{"compound": "monoclinic ZrO₂", "system": "C_O–Ca_Zr, charge +4, at a 3-fold site of O, C1 symmetry, local vibrational mode: the highest of 4", "method": "r2SCAN", "KE(defect C)/KE(mode)": 0.72, "fractional contribution to the kinetic energy of the mode from one oxygen atom located 1.27 Å from the defect carbon": 0.21, "fractional contribution to the kinetic energy of the mode from one oxygen atom located 1.29 Å from the defect carbon": 0.06}